Simulation summary

Within a collision-limit estimate on ωB97M-V//PBE0-D3(BJ), the gas-phase reaction [AlH2Me]2 → 2 AlH2Me (remark: not checked against measurements) is found to have a log10 of an upper bound on the high-pressure rate constant in s⁻¹ at 200 °C of 2.5, a log10 of an upper bound on the high-pressure rate constant in s⁻¹ at 300 °C of 5.1 and a log10 of an upper bound on the high-pressure rate constant in s⁻¹ at 400 °C of 7.0.
gaseous ScCl2 was studied in PBE0-D3(BJ), where its dipole moment equals 3.52 D, its orbital energy of the HOMO equals -5.46 eV, its calculated ΔE_HOMO-LUMO equals 2.85 eV, its vibrational zero-point energy equals 5.2 kJ/mol, its S°(298 K) equals 300 J/(mol K) and its calculated harmonic wavenumber of the strongest IR absorption band equals 462 cm^-1.
Within HSE06, calcium substituting for gallium in alpha-gallium nitride (most favourable atomic arrangement for each defect charge) (remark: a charge isn't stable at this strain; not checked against measurements) is found to have an ε(+1/0) − E_VBM at -2% biaxial (001) strain of -0.029 eV, an ε(+1/0) − E_VBM at +2% biaxial (001) strain of -0.009 eV and a CTL (+1/0) from the valence band edge at -1% strain, [100] uniaxial loading, most favourable orientation of -0.002 eV.
Within HSE06, the vacancy-vacancy pair (Vac(O)–Vac(Hf)) in ordered Hf0.5Zr0.5O2 [Pc, monoclinic] (polar orthorhombic phase, Hf and Zr in alternate (001) planes, charge -3, spin 1/2, on the O site with 2 Hf and 1 Zr at a mean 2.11 Å, about C1 symmetry, nucleus: Hf with 7 O at 2.04 to 2.24 Å, 3.4 Å from the atom with the most spin) (remark: hardly checked against measurements for such a metal; the isotropic part lacks core polarization) is found to have a ¹⁷⁷Hf A-tensor eigenvalue of smallest magnitude of 8.94 MHz, a ¹⁷⁷Hf principal hyperfine coupling constant (middle by magnitude) of 9.36 MHz and a hafnium-177 hyperfine interaction tensor eigenvalue farthest from zero of 9.70 MHz.